Calculated properties

amorphous In-Ga-Zn oxide (In:Ga:Zn = 2:1:2), O atom (neighbours Ga at 1.95 Å (which has 5 O), Zn at 1.96 Å (4 O), Zn at 2.00 Å (4 O), In at 2.10 Å (4 O)), defect-free, quenched sample 7, 1 eV broadening, energy scale calibrated to ZnO's measured peak by r2SCAN with half a core hole (remark: such values missed their lab check; a learned potential made the glass) → E_onset (O K-edge, σ = 0.25 Mb) 532.05 eV, O K-edge XAS intensity-weighted average energy (IWAE, 528–548 eV) 539.08 eV, energy position E_max of the only O K-edge XAS maximum 538.9 eV
O vacancy near the interface of a SiO2 layer on the polar faces of Al0.25Ga0.75N, a-SiO2/Al0.25Ga0.75N(000-1) N-face, interface 2, 1.4 Å into the a-SiO2, site bonded to 2 Si by HSE06 (remark: one site in one model) → total spin magnetisation in charge state 0 0.00 μB, nearest Si–Si spacing across the vacancy for q = 0 2.36 Å
hafnium dioxide (space group Pca21, #29), Y(Hf) defect, charge 0, spin 1/2, about C1 symmetry, nucleus: O with 3 Hf at 2.13 to 2.25 Å and 1 O at 2.34 Å, with the most spin by PBEsol on HSE06 geometries (remark: a lower, rearranged state exists; the defect's images may have set the spin's place; the electron may be partly the host's own) → isotropic hyperfine interaction with the oxygen-17 nucleus -27.6 MHz, electron–nuclear dipolar coupling constant T for ¹⁷O (A∥ = A_iso + 2T) -67.1 MHz, oxygen-17 quadrupole coupling constant (QCC) -5.95 MHz, Voronoi spin population of the atom 0.436 electrons
In-Ga-O in the amorphous phase (In:Ga at. ratio 2:1), O atom (bonded to 3 In at 2.04 to 2.09 Å), defect-free quenched configuration #8 by LAK on r2SCAN geometries (remark: such values missed their lab check; a learned potential made the glass) → ¹⁷O NMR quadrupolar coupling parameter C_Q 4.78 MHz